## Mg₃NiO₄ (Cmmm)
r2SCAN results
θD from the mean sound velocity: 845.2 K

## Fr5Br4I (Immm)
PBEsol results
θD from the mean sound velocity: 89.14 K